Simulation summary

* rock-salt PbTe (Fm-3m): HSE06 theoretical band gap 1.20 eV; vs lab value: band gap = 0.32 eV (rock salt, 300 K)